DFT results

When the (101) surface plane of Pt$_4$Ge$_3$Sb$_2$Te$_3$ (No. 1) is calculated with r2SCAN+rVV10, the surface energy γ is 1.13 J/m^2.
We ran r2SCAN+rVV10 on the (10$\bar{1}$7) surface plane of Y$_2$AgInTe$_4$ (No. 160) and found that its surface energy γ is 0.45 J/m^2.
When the (0001) surface plane of ZrTi$_2$ (No. 191) is calculated with r2SCAN meta-GGA, the surface energy γ is 1.97 J/m^2.
When the (210) surface of TiAgIn (F-43m) is calculated with r2SCAN meta-GGA, the surface energy γ is 1.01 J/m^2.
When the (001) surface plane of CaSi$_4$(CN$_2$)$_3$N$_4$ (No. 3) is calculated with r2SCAN meta-GGA (remark: may be polar), the surface energy γ is 2.27 J/m^2.
When the (111) surface plane of Sr$_4$Ga$_{10}$Ge$_{13}$ (No. 217) is calculated with r2SCAN meta-GGA, the surface energy γ is 0.74 J/m^2.
We ran r2SCAN meta-GGA on the (201) surface plane of NiCuAl$_4$ (No. 123) (no spin) and found that its surface energy γ is 1.59 J/m^2.
When the (20-21) surface of Co3Ir (P63/mmc) is calculated with r2SCAN meta-GGA, the surface energy γ is 2.46 J/m^2.
We ran r2SCAN meta-GGA on the (01-18) surface of AlSi2C2N (R3m) (remark: may be polar) and found that its surface energy γ is 3.08 J/m^2.
We ran r2SCAN+rVV10 on the (301) surface plane of Ba$_3$MgTe$_2$S$_3$ (No. 44) and found that its surface energy γ is 0.40 J/m^2.
We ran r2SCAN+rVV10 on the (20$\bar{1}$) surface plane of thionyl fluoride (SOF$_2$) (No. 4) and found that its surface energy γ is 0.11 J/m^2.
We ran r2SCAN+rVV10 on the (110) surface plane of CaPb$_4$Se$_5$ (No. 139) and found that its surface energy γ is 0.37 J/m^2.
When the (121) surface plane of Ta$_2$MoTcNi$_2$B$_4$ (No. 25) (no spin) is calculated with r2SCAN meta-GGA, the surface energy γ is 3.25 J/m^2.
We ran GGA-PBEsol on the (0001) surface plane of ScNb$_2$MoC$_3$H (No. 160) and found that its surface energy γ is 1.82 J/m^2.
We ran r2SCAN+rVV10 on the (10$\bar{1}$1) surface plane of CaAl$_2$Sb$_2$ (No. 166) and found that its surface energy γ is 0.79 J/m^2.
When the (131) surface plane of La$_3$GaO$_6$ (No. 36) is calculated with r2SCAN meta-GGA, the surface energy γ is 1.09 J/m^2.